Computed values

Q: What does DFT (PBEsol) give for IrSi<sub>2</sub>(111) (space group Fm-3m, #225) (13.1 Å thick layer)?
A: The density of states within about 0.2 eV of the Fermi level is 0.459 states/eV per atom.